Computed values

baddeleyite-type HfO2, silver substitutional on hafnium (Ag_Hf), total magnetic moment 1 μB for q = 0 and 0 μB for q = -1 by DD-r2SCAN (remark: one charge is never the lowest (negative U); such barriers missed their lab check, and real ones can be far lower) → electron capture barrier from Marcus theory (initial charge state 0) 2.29 eV
α-quartz SiO2, interstitial potassium (K_i), net magnetization 1 μB (q = 0), 0 μB (q = -1), metastable geometry for q = -1 by DFT-r2SCAN (remark: one charge is never the lowest (negative U); from an extrapolated curve; such barriers missed their lab check, and real ones can be far lower) → electron capture barrier from Marcus theory (initial charge state 0) 0.21 eV
diamond cubic Si (Fd-3m), As on Si's site next to Se on Si's site, net spin 0 μB at charge +1 and 1 μB at charge 0 by DD-r2SCAN (remark: such barriers missed their lab check, and real ones can be far lower) → electron capture barrier from Marcus theory (initial charge state +1) 0.23 eV
4H-SiC (P63mc), interstitial rhodium (Rh_i), net magnetization 2 μB (q = +1), 1 μB (q = 0), metastable geometry for q = +1 by DD-r2SCAN (remark: the carrier changes its orbital on the way; such barriers missed their lab check, and real ones can be far lower) → Marcus barrier for hole capture in charge state 0 0.06 eV
β-Si3N4 (P63/m), interstitial Ag, net spin 0 μB at charge -1 and 1 μB at charge -2 by DFT-r2SCAN (remark: one charge is never the lowest (negative U); one vibration describes it poorly; from an extrapolated curve; such barriers missed their lab check, and real ones can be far lower) → electron capture barrier from Marcus theory (initial charge state -1) 0.35 eV, Marcus barrier for hole capture in charge state -2 1.13 eV